Calculated properties

When a (11-20) slab of TaMo2C (thickness ≈ 8 Å, indices referred to the ordered cell, V substituted for the outermost Mo) is calculated with HSE, the computed VBM–CBM gap is 0.00 eV.
We ran HSE on a (10-10) slab of Nb6CN2 in P-31m (film thickness 18.4 Å) and found that its computed VBM–CBM gap is 0.00 eV.